Computed values

OH adsorbed on amorphous HfO2 with 6.7 OH per nm², 0.84 intact molecules per nm²
functional: HSE06-D3//r2SCAN+rVV10
remark: not checked against measurements; one small patch, and a learned potential made the glass
adsorption energy E_ads (negative = exothermic): -1.37 eV

surface reaction SiFN(CH3)2_ads → SiN(CH3)2_ads + F_ads on NiSi(111), Ni/Si termination
functional: harmonic transition-state theory on r2SCAN+rVV10//rev-vdW-DF2
remark: the same calculation in rev-vdW-DF2 missed its lab check on barriers
log10 of the reverse reaction rate per site in s⁻¹ at unit coverages and 300 °C: 0.9